Calculations on CsRbTeSe4 (Cm, monoclinic) with PBEsol yield a VRH shear modulus G of 9.11 GPa, a Young's modulus E in the Hill approximation of 23.08 GPa, an ω_max(Γ) of the simulation cell of 245.3 1/cm, a mixing enthalpy with respect to C2/m Rb2TeSe4 and C2/m Cs2TeSe4 of 4.457 meV/atom, a Hill-averaged Poisson ratio of 0.267 and a polycrystalline P-wave velocity of 2.451 km s⁻¹. With PBEsol, we obtain for In2Ga3Sb5 (Imm2) a VRH shear modulus G of 25.68 GPa, a Young's modulus E in the Hill approximation of 65.25 GPa, a Hill-averaged Poisson ratio of 0.270, a Vickers hardness predicted by an empirical model of 3.878 GPa, a polycrystalline P-wave velocity of 3.807 km s⁻¹ and a transverse wave speed c_T in a polycrystalline solid of 2.135 km s⁻¹.